Q: What does DFT-PBE give for cubic SrVO₃ (Pm3̄m)?
A: The magnetic moment per atom is 0.0 μ_B/atom.

Q: What does optB88-vdW give for hcp Ag (P6₃/mmc)?
A: The bulk elastic modulus is 94 GPa.
Measurements on Ag (fcc, Fm-3m) find a bulk modulus of 100 GPa (commercial purity).

Task: estimate the DFT (LDA) result for Cd₃PSb (Cmme) (keeping the Cd₃PAs lattice).
Answer: mean density of states in a window of roughly ±0.2 eV centred on EF 0.255 states/eV per atom

Q: What does DFT-PBEsol give for RbAgF₃ (Pm3̄m)?
A: The min. optical phonon freq. at Γ (imag. as negative) is 72.19 cm-1.

Q: What does MACE-MPA-0 (machine-learned potential) give for Ag₅In₃Sb₄ (Pmm2) (-1.6% biaxial strain parallel to (001))?
A: The ΔE vs. the undeformed cell is 1.925 meV per atom and the ⟨σ∥⟩ (tension positive) is -0.815 GPa.

Q: What does SCAN give for SrSiSb2 (P3m1)?
A: The mean density of states in a window of roughly ±0.2 eV centred on EF is 0.846 states/eV per atom and the average electron speed at the Fermi level is 2.706 10⁵ m/s.

Q: What does HSE06@PBE give for Ga2Al3P2As3 (Cm)?
A: The theoretical bandgap is 2.1 eV.

Task: estimate the revTPSS result for HfTi₃N₄ (Cmmm) (+2% biaxial strain parallel to (001)).
Answer: mean density of states in a window of roughly ±0.2 eV centred on EF 0.435 states/eV per atom

Q: What does DFT-PBE give for CoTe (P6₃/mmc) (+1.5% biaxial (0001) strain at constant perpendicular cell length) (remark: without LO-TO splitting)?
A: The top zone-centre optical mode is 211 cm-1.

Task: estimate the DFT-PBE result for GaAlSb2 (R3m).
Answer: min. optical phonon freq. at Γ (imag. as negative) 47.40 cm-1

Task: estimate the PW91 result for Cu₂NiO₄ (Imma) (-0.5% biaxial strain parallel to (001)).
Answer: V/N 10 Å³ per atom

Task: estimate the DFT-PBE result for Sr2PbHfO6 (Pmm2) (remark: doubtful).
Answer: harmonic average of the effective mass of holes over crystal directions 1.753 m_0